Formula	Symmetry	Method	Refractive index at 589 nm (along a)	Refractive index at 589 nm (along b)	Refractive index at 589 nm (along c)
YPS	Pnma	r2SCAN shifted to the HSE06 gap	3.74	3.88	3.18